Simulation summary

r²SCAN predicts that hexagonal ordered Hf2CSe0.5S0.5 (P-6m2, #187) has a cell volume per atom of 15.3 Å^3/atom.